With DFT (r2SCAN), we obtain for a Ga atom (bonded to 4 O; 3.26 Å from the defect) at an O vacancy (charge +2; the missing O was bonded to 2 Ga and 1 Zn; nearest metals Ga at 2.2 Å, Zn at 2.3 Å, Ga at 2.6 Å, Zn at 3.0 Å and Ga at 3.3 Å) in amorphous InGaZnO₄ with a low mass density of 5.24 g cm⁻³ (remark: such values missed their lab check; a learned potential made the glass; the structure isn't a minimum in HSE06; includes a lasting rearrangement of the glass) a C_Q (e²qQ/h) of ⁷¹Ga of 12.2 MHz and an asymmetry parameter η of the electric field gradient tensor of 0.43.